{"formula": "Ir₇Ru(111)", "sg": "Fm3̄m, no. 225", "xc": "RPBE", "adsorption energy of whole N2 in RPBE [eV]": -0.30}
{"formula": "MgPr₃", "sg": "I4/mmm, no. 139", "xc": "DFT (r2SCAN)", "energy of formation [eV/atom]": -0.03}